DFT results

Compound & Symmetry & System & Functional & Remark & Result \\
\hline
post-reaction complex of the ligand exchange AlH(CH$_{3}$)$_{2}$ + Zn(C$_{2}$H$_{5}$)$_{2}$ → Al(C$_{2}$H$_{5}$)(CH$_{3}$)$_{2}$ + ZnH(C$_{2}$H$_{5}$) in the gas phase & - & singlet & ωB97M-V//ωB97X-D3(BJ) & not checked against measurements & relative enthalpy at 298 K (vs. separated reactants) -87.3 kJ mol⁻¹ \\
free-standing ZrO$_{2}$ slab (parent phase: tetragonal P42/nmc, orientation: (100), cation layers: 8) & - & indexed on a 3.6 × 3.6 × 5.2 Å cell, bare & r²SCAN+rVV10 & not checked against measurements; the film left that phase as it relaxed, and what it became depends on the search & average cation Bader charge in cation layer 1 from the surface (averaged over both surfaces) 2.62 e; average cation Bader charge in cation layer 2 from the surface (averaged over both surfaces) 2.64 e; average cation Bader charge in cation layer 3 from the surface (averaged over both surfaces) 2.66 e; average cation Bader charge in cation layer 4 from the surface (averaged over both surfaces) 2.67 e \\
monoclinic HfO$_{2}$ & - & ($\mathrm{v_{O}}$ + $\mathrm{v_{O}}$) complex, in its lowest form at each charge & HSE06 & not checked against measurements & minimum principal component of the elastic dipole tensor for q = 0 (positive = expansive) -4.6 eV; median of the three elastic dipole tensor eigenvalues for the defect with charge 0 (positive when the crystal tends to expand) -1.9 eV; P$_{1}$ in the 0 charge state (elastic dipole principal values ordered P$_{1}$ ≥ P$_{2}$ ≥ P$_{3}$, positive for dilatation of the crystal) -0.9 eV \\
a-Al$_{2}$O$_{3}$ (7.2 OH/nm²) & - & reaction O-H* + WF6 → O-WF5* + HF at a full inhibitor layer of bis(dimethylamino)dimethylsilane (bound by SiMe2(NMe2)2 + H* → SiC4H12N* + C2H7N; 1.8 per nm²), 1.11 nm² cell & HSE06-D3(BJ)//r²SCAN+rVV10 & not checked against measurements; one patch of a glass that a learned potential made; the slab has a lower form; the top may be a constrained point on the way into the layer & E$_{TS}$ relative to the separated reactants 0.06 eV; ΔE‡ shift of the TS level by the inhibitor (inhibited − uninhibited, best site on each) 0.76 eV \\
bare Ir(111) & - & reaction BuSH → SBu* + H* (by S-H scission; BuSH = butanethiol), 1.02 nm² cell & optB88-vdW//r²SCAN+rVV10 & r2SCAN+rVV10 missed its lab check on barriers & ΔE‡ (from the adsorbed state) 0.28 eV; E$_{TS}$ relative to the separated reactants -1.41 eV \\
wurtzite ZnO & P63mc & Na on Zn's site next to S on O's site, charge +3, atom: Na with 6 O at 2.17 to 2.51 Å, 4 Zn at 2.64 to 2.77 Å and 1 S at 2.65 Å, part of the defect & PBEsol ΔSCF on r²SCAN geometries & such values missed their lab check, which had only other elements & Na 1s XPS chemical shift vs. Na on the Zn site (q = -1) 2.72 eV \\
wurtzite Al$_{0.67}$Sc$_{0.33}$N doped with 16.7% B on the cation sites & - & (0001) film at -2% biaxial strain, one quasi-random Al24Sc16B8N48 cell & r2SCAN & the same calculation in HSE06 missed its lab check & calculated band-gap energy (counting any defect levels) 2.51 eV \\
indium gallium zinc oxide (InGaZnO$_{4}$) & P2/m, No. 10 & ($\mathrm{N_{O}}$ + $\mathrm{F_{O}}$) complex, Ga and Zn ordered in rows, charge 0, on the O site with 2 Ga at 1.88 to 2.15 Å and 2 Zn at 1.97 Å and the O site with 2 Ga at 1.89 to 1.90 Å and 2 Zn at 1.99 to 2.34 Å, atom: Ga with 1 N at 1.90 Å and 4 O at 1.90 to 2.32 Å, 1.9 Å from the defect & r2SCAN & - & ground-state partial charge on gallium from Bader analysis 1.83 e; defect-induced change in the Bader charge on gallium -0.10 e \\